Calculated properties

| Compound | Space group | System | Functional | Remark | Result |
|---|---|---|---|---|---|
| Re2S3Se | Pm, monoclinic | - | vdW-DF3-opt1 | - | V/N 18.2 A^3/atom |
| Ta3Mo3Sb2 | R32, rhombohedral | - | PBEsol+DMFT | - | largest screened d-shell local moment in the paramagnetic phase 0.093 μ_B; largest unscreened (instantaneous) d-shell local moment 1.736 μ_B; quasiparticle mass enhancement 1.074 |
| Ge5SSe2Te2 | R3m, rhombohedral | - | HISS | doubtful: it relaxed to a cell whose proportions differ from the given one's by over 8% | calculated minimum direct band gap 1.213 eV |
| copper germanium sulfide | Imm2, orthorhombic | uniaxial [010] strain of -2.25% | DFT-PBEsol | without LO-TO splitting | highest-frequency Γ mode without LO–TO splitting 397 cm⁻¹ |